Calculated properties

non-crystalline In–Ga–Zn oxide with [In]:[Ga]:[Zn] = 2:1:3, O atom (bonded to 1 In, 1 Ga and 2 Zn; 3.15 Å from the defect) at an O vacancy holding one H (charge -1; as H on metal; the missing O was bonded to 3 In and 1 Zn; nearest metals In at 2.0 Å, Zn at 2.4 Å, In at 2.4 Å, In at 2.5 Å and Zn at 2.9 Å); r2SCAN (remark: not checked against measurements; a learned potential made the glass; metals trap two of the electrons, and in HSE06 such forms are almost never as stable as charge +1; includes a lasting rearrangement of the glass; without the cell's charged background, about 0.2 eV higher per unit of positive charge; with the core hole its sign may differ); initial-state O 1s binding energy relative to the average for oxygen in the defect-free film: -0.17 eV; O 1s binding energy shift without final-state effects, relative to the same atom in the absence of the defect: 0.08 eV
hydroxylated α-cristobalite SiO2(101) (single silanols, 4.9 OH/nm²), band of the O-H stretch of OH bonded to Si (one mode per cell) at the reacting site before the step O-SiMe3* + Sn(NMe2)4 → O-Sn(NMe2)3* + SiMe3(NMe2) (earlier: SiMe3(NMe2) binds at O-H and loses NMe2 as HNMe2), 1.6 nm² cell; r²SCAN+rVV10 (remark: not checked against measurements); infrared intensity per cell for polarization perpendicular to the surface: 29 km/mol
amorphous In-Ga oxide (In:Ga = 1:1), O vacancy holding one H (charge 0; as H on metal; the missing O was bonded to 1 In and 2 Ga; nearest metals In at 2.1 Å, Ga at 2.1 Å, Ga at 2.2 Å, Ga at 3.1 Å and In at 3.4 Å); LAK on r²SCAN geometries (remark: not checked against measurements; a learned potential made the glass; this form is never the stable one in HSE06); RMS field spread σB of the whole In, Ga and H EPR hyperfine pattern about its center of gravity: 628.2 mT; RMS field spread σB of the whole In, Ga and H EPR hyperfine pattern about its center of gravity (largest single-nucleus contribution excluded): 15.5 mT; spin participation ratio (as a fraction of a cell of about 180 atoms): 0.026
4H-SiC (P63mc) with O on 1.56% of the Si sites (7.6×10²⁰ cm⁻³), periodic array of neutral dopants, site beside 4 C (hexagonal), at the undoped r2SCAN lattice, site symmetry m, no spin-orbit coupling; TASK on r²SCAN geometries (remark: not checked against measurements; another form is close in energy, and other methods may prefer it); computed center of gravity of the majority-spin in-gap impurity band relative to the valence-band maximum: 0.45 eV; computed lower edge of the spin-up (majority) impurity band in the bandgap relative to EV: 0.39 eV; computed top of the majority-spin in-gap impurity band relative to the VBM: 0.56 eV; proportion of majority-spin in-gap impurity band states occupied by electrons: 100 %; weight of the majority-spin in-gap impurity states on the O site: 22 %; in-gap IB weight on the NN atoms of O (majority spin, ↑): 42 %
near-interface Ga dangling bond with three N back-bonds at SiO2 on both polar faces of Al0.25Ga0.75N, 0.6 Å into the Al0.25Ga0.75N from interface 1, the metal face, (0001), of Al0.25Ga0.75N against SiO2, total charge 0, reaction: Ga• + H2O → Ga-OH + H; RPBE (remark: one path at one site in one model; the released atom ends up bonded, not free; the products have a lower arrangement; not checked against measurements); energy of the final state relative to the initial state: 1.41 eV
sublimation Ga2(C12H27O4Si)2(Me)4(s) → Ga2(C12H27O4Si)2(Me)4(g) (C12H27O4Si has SMILES CC(C)(C)O[Si]([O-])(OC(C)(C)C)OC(C)(C)C), molecular crystal, space group Pnn2, 2 formula units per primitive cell, hypothetical packing copied from the Al analogue; rev-vdW-DF2 (remark: this method missed its lab check on differences between like compounds; this functional's sublimation energies depend on the pseudopotentials); energy of sublimation in the static-lattice approximation: 160.1 kJ/mol; Δ_subH at 298 K (approximated by static Δ_subE − 2RT): 155.1 kJ/mol; ΔE (crystal → unrelaxed gas-phase molecules): 167.9 kJ/mol; intramolecular energy change on going from the crystal conformation to the relaxed gas-phase conformation: -7.8 kJ/mol
amorphous Ga-Zn oxide (Ga:Zn = 1:2), O atom (neighbours Zn at 1.87 Å (which has 4 O), Ga at 1.91 Å (3 O), Zn at 2.00 Å (4 O), Zn at 2.14 Å (5 O); 2.58 Å from the defect) at an O vacancy holding one H (charge -1; as H on metal; the missing O was bonded to 1 Ga and 3 Zn; nearest metals Zn at 1.7 Å, Ga at 1.9 Å, Zn at 1.9 Å, Zn at 2.0 Å and Zn at 3.5 Å); r2SCAN (remark: not checked against measurements; a learned potential made the glass; it may ionize in a larger cell; metals trap two of the electrons, and in HSE06 such forms are almost never as stable as charge +1; without the cell's charged background, about 0.2 eV higher per unit of positive charge; with the core hole its sign may differ); initial-state O 1s binding energy relative to the average for oxygen in the defect-free film: -0.32 eV; O 1s binding energy shift without final-state effects, relative to the same atom in the absence of the defect: -0.36 eV
Rh (space group No. 225), Cl-O pair (Cl on Rh's site and interstitial O), 108-site supercell, 2.30 Å apart, sharing no host neighbours, O beside 3 Rh; r2SCAN (remark: not checked against measurements; the interaction reaches far, so further shells and periodic images may matter); Eb (positive if bound): 0.983 eV
Cu(iPr-amd) adsorbed on Al-terminated θ-CuAl2(001) precovered with 5.5 C2H5 per nm², 1.83 nm² cell, iPr-amd: N,N'-diisopropylacetamidinate; rev-vdW-DF2 (remark: the surface itself rearranges; the layer rearranges into a higher form than its reference, and a lower one may exist; an adsorbed state may be short-lived); shortest adsorbate-surface Cu-Cu bond length: 2.37 Å; nearest surface Al distance from adsorbate Cu: 2.51 Å; nearest surface Al distance from adsorbate N: 1.95 Å; d_max(C-C) within the adsorbate: 1.55 Å; length of the Cu–N bond in the adsorbed state: 1.96 Å; maximum C-N bond length within the adsorbate: 1.50 Å
hexagonal Ti2AlC (space group P63/mmc, #194), germanium diffusion by exchange with a vacancy, on Al's site, paired with a vacancy of Al; r2SCAN (remark: not checked against measurements); solute–vacancy binding energy (positive = attractive): 0.17 eV
cubic Y2O3 (space group Ia-3), Al on Y's site, on the Y site with 6 O neighbours at a mean 2.28 Å, net spin 1 μB at charge +1 and 0 μB at charge 0; HISS (remark: the host also self-traps holes; from an extrapolated curve; such barriers missed their lab check, and real ones can be far lower); classical barrier for hole capture at charge state 0 (configuration-coordinate diagram): 0.00 eV
non-crystalline In–Ga–Zn oxide with [In]:[Ga]:[Zn] = 1:1:4, O atom (bonded to 1 In, 1 Ga and 1 Zn; 3.18 Å from the defect) at an O vacancy (charge 0; the missing O was bonded to 4 Zn; nearest metals Zn at 1.6 Å, Zn at 1.7 Å, Zn at 1.8 Å, Zn at 1.8 Å and Ga at 3.5 Å); LAK on r²SCAN geometries (remark: such values missed their lab check; a learned potential made the glass); C_Q (e²qQ/h) of ¹⁷O: 5.48 MHz
zinc-blende CdTe (space group F-43m), interstitial Ag, with the pure elements as reservoirs; rev-vdW-DF2 with HSE06 band edges (remark: a lower state may be missing; not checked against measurements); defect formation enthalpy with the Fermi energy at midgap: 0.72 eV; equilibrium charge state for a mid-gap Fermi level: 1 e
the reaction ZrCp2Cl2* → Zr(cyclo[CCHCHCHCH])CpCl2* + H* on Si-terminated ZrSi2(021) (axes c < a < b); harmonic transition-state theory on rev-vdW-DF2 (remark: this method missed its lab check on barriers; the barrier may be far too high, as the path may not begin at the reactant's lowest pose); 200 °C forward rate constant, log10(k/s⁻¹): 2.4; 300 °C forward rate constant, log10(k/s⁻¹): 4.2; 400 °C forward rate constant, log10(k/s⁻¹): 5.4; log10 of the reverse reaction rate per site in s⁻¹ at unit coverages and 300 °C: -4.7; log10 of the reactive sticking probability at 300 °C: -4.8
near-interface C dangling bond with three Si neighbours in SiO2 on the polar 4H-SiC surfaces, 0.8 Å into the 4H-SiC from interface 2, the C face, (000-1), of 4H-SiC against SiO2, total charge 0, reaction: C-H + H2O → C-OH + H2; HISS (remark: one path at one site in one model; a lower spin state wasn't relaxed; not checked against measurements); ΔE‡ (forward): 6.77 eV; backward barrier: 4.30 eV
amorphous Ga-Zn-O with Ga:Zn = 2:1, Ga atom (bonded to 4 O; 2.76 Å from the defect) at interstitial H (charge -1; as H on metal; nearest metals Ga at 1.5 Å, Ga at 2.5 Å, Ga at 2.8 Å, Ga at 3.0 Å and Ga at 3.1 Å); r2SCAN (remark: such values missed their lab check; a learned potential made the glass; usually not the lowest form at this charge); ⁷¹Ga C_Q: 17.5 MHz; electric-field-gradient (EFG) asymmetry η: 0.37
gaseous In(AsH3), name: (arsine)indium; binary-encounter-Bethe (BEB) theory on G0W0 levels//ωB97X-D3(BJ) (remark: not checked against measurements); total ionisation cross section σ_ion for 50 eV electrons: 11.4 Å²; total ionisation cross section σ_ion for 70 eV electrons: 11.2 Å²; total ionisation cross section σ_ion for 100 eV electrons: 10.3 Å²; total ionisation cross section σ_ion for 200 eV electrons: 7.76 Å²; total ionisation cross section σ_ion for 500 eV electrons: 4.49 Å²; total ionisation cross section σ_ion for 1000 eV electrons: 2.73 Å²
Zn2SnO4 (P4122) with H on 3.12% of the O sites (1.5×10²¹ cm⁻³), periodic array of neutral dopants, site beside 3 Zn and 1 Sn, at the undoped r2SCAN lattice, site symmetry 1, no spin-orbit coupling; HSE06 on r²SCAN geometries (remark: not checked against measurements); zone-folding-corrected Fermi velocity ratio vF(doped)/vF(undoped band): 0.85; unfolded spectral weight at the Fermi wave vector kF: 79 %; H-derived fraction of the band at the Fermi level EF: 1.0 %; projected weight of the undoped band on the atom to be replaced, at the Fermi surface: 1.6 %
(110) face of bare tungsten, ordered monolayer of the carboxylic acid C7H5F9O2 (R-COOH → RCOO* + ½ H2, R = 1H,1H,2H,2H-perfluorohexyl); rev-vdW-DF2 (remark: this kind of calculation missed its lab check; at one density or more, a carboxylate has bent over, and binds through its carbon too); most stable coverage by energy per molecule (among 2.36, 2.83 and 3.54): 2.36 molecules/nm²
hydroxylated (0001) surface of α-Al2O3 with a bridging OH density of 15.3 nm⁻², Cl atom (in Cl2OV; bonded to V; accepting an H bond from O; Cl-V 2.24 Å) of the adsorbed product of the step O-H* + VOCl3 → O-VOCl2* + HCl, coverage 0.73 per nm²; PBEsol ΔSCF on r²SCAN+rVV10 geometries (remark: not checked against measurements; the product may have lower forms); Cl 2p3/2 BE shift (reference: Cl attached to V in VOCl3 vapor): -3.62 eV
RhSi (space group Pnma), Cd on Rh's site; r2SCAN (remark: not checked against measurements); Cd impurity formation energy, referenced to bulk Cd and bulk Rh: 2.85 eV
gaseous AlCl(SMe), name: chloro(methanethiolato)aluminium; G0W0@ωB97X-D3(BJ)//ωB97X-D3(BJ) (remark: not checked against measurements); binding energy of occupied level 1 counted down from the HOMO, degenerate levels counted once: 8.5 eV; binding energy of occupied level 2 counted down from the HOMO, degenerate levels counted once: 9.7 eV; binding energy of occupied level 3 counted down from the HOMO, degenerate levels counted once: 10.8 eV; binding energy of occupied level 4 counted down from the HOMO, degenerate levels counted once: 11.1 eV; binding energy of occupied level 5 counted down from the HOMO, degenerate levels counted once: 12.1 eV; binding energy of occupied level 6 counted down from the HOMO, degenerate levels counted once: 13.2 eV
antiferrodistortive strontium titanate, Os_Ti defect, net spin 1 μB at charge +3 and 2 μB at charge +2; DD-r²SCAN (remark: depends on the cell's size; may include a distortion of the host itself); trap level Et − Ev (2+/3+): 1.16 eV; trap depth Ec − Et (2+/3+): 2.60 eV
fluorinated rutile SnO2(110) (9.3 F/nm²), ligand transfer F* + Si(CH3)4 → CH3* + SiF(CH3)3, which hands CH3 to a top Sn atom (originally bonded to 5 O and 1 F), 1.29 nm² cell; rev-vdW-DF2//r²SCAN+rVV10 (remark: r2SCAN+rVV10 missed its lab check on barriers; a higher saddle may lie on the way; a lower path may exist; sensitive to the slab's thickness); barrier height measured from the adsorbed state: 1.27 eV; ΔETS (relative to the separated reactants): 0.76 eV; ETS − E_products(ads): 1.46 eV
hydrogenated amorphous Si network (H12Si108) in which 10% of the atoms are H, reaction Si-H + HBr → Si-Br + H2 of one molecule with one Si-H bond, mean over 2 typical bonds; r²SCAN on r²SCAN+rVV10 geometries (remark: barely checked against measurements; a learned potential made the glass; some cells of the glass have a lower form; probably about 0.2 eV too low, to judge by coupled cluster on molecules; the molecule may have easier ways to react); transition-state energy relative to the gas-phase molecule and pristine glass: 1.59 eV
(110) surface of CuCl, top Cu atom (originally bonded to 3 Cl) carrying 1 H (the surface has 1 Cl fewer), 1.60 nm² cell; r²SCAN+rVV10 (remark: the whole slab distorted, so it may not be the real surface); Bader charge on Cu: 0.51 e; distance the Cu atom is displaced outwards: -0.51 Å; shortest Cu–surface bond length: 2.32 Å; remaining surface coordination of the Cu atom, ligands excluded: 2
BPSG with an atomic ratio B:P:Si = 3:2:14 (modeled as Si28B6P4O75), reaction B-O + HBr → B-Br + H-O of one molecule with one B-O bond, at one 1.35 Å bond picked as typical, with the attacked B bonded to 3 O, and the leaving O to 1 B and 1 Si at an angle of 142° to the bond; PBE0-D3(BJ) on r²SCAN+rVV10 geometries (remark: the glass is a bond-switching model; the highest of 2 saddles); computed Eg(Γ) at the transition state: 6.57 eV
H loss from CH3CH2CH2CH3* to give CH3CH2CH2CH2* and H* on the Si-terminated (210) facet of TiSi (axis convention b < c < a); harmonic transition-state theory on rev-vdW-DF2 (remark: this method missed its lab check on barriers); 200 °C forward rate constant, log10(k/s⁻¹): 2.1; 300 °C forward rate constant, log10(k/s⁻¹): 3.8; 400 °C forward rate constant, log10(k/s⁻¹): 5.1; log10 of the reverse reaction rate per site in s⁻¹ at unit coverages and 300 °C: 7.4; log10 of the reactive sticking probability at 300 °C: -8.1
clean rutile TiO2(110), ordered monolayer of the phosphonic acid C11H26NO3P (R-PO(OH)2 → RPO3H* + H*, R = 11-aminoundecyl, H* on a surface anion), 2.61 molecules per nm², 1 per cell; r²SCAN+rVV10 on rev-vdW-DF2 geometries (remark: not checked against measurements; sensitive to the slab's thickness); reaction energy per molecule relative to the uncoated surface and gas-phase molecules (negative = favorable): -3.77 eV
fluorinated bixbyite In2O3(111), with 3.4 bridging F per nm², etch step *InF2 + *O + HF(g) + H2O(g) → *InF2-F + *O-H + H2O(g) (HF splitting its H-F bond over InF2 and O, with H2O as the proton's relay), 1.78 nm² cell; r²SCAN+rVV10; position of the slab's highest filled level prior to reaction, with the vacuum level set to zero: -7.26 eV; E_LUMO − E_vac of the slab before reaction: -5.52 eV; E_HOMO − E_vac of the slab (after the step, any gaseous product desorbed): -7.45 eV; lowest unoccupied eigenvalue of the reacted slab, referenced to the vacuum level, with no gas-phase products present: -5.70 eV
amorphous In-Ga-Zn oxide (In:Ga:Zn = 1:4:1), O atom (bonded to 1 In, 2 Ga and 1 Zn; 2.94 Å from the defect) at interstitial H (charge +1; as a hydroxyl; nearest metals Ga at 2.4 Å, Ga at 2.4 Å, Zn at 2.4 Å, Ga at 2.8 Å and Zn at 3.1 Å); HSE06 on r²SCAN geometries (remark: such values missed their lab check; a learned potential made the glass; the sign means little, as η is near 1); C_Q (e²qQ/h) of ¹⁷O: -1.40 MHz
gaseous SOF4, name: thionyl tetrafluoride; G0W0@ωB97X-D3(BJ)//ωB97X-D3(BJ); binding energy of occupied level 7 counted down from the HOMO, degenerate levels counted once: 18.8 eV; binding energy of occupied level 8 counted down from the HOMO, degenerate levels counted once: 19.8 eV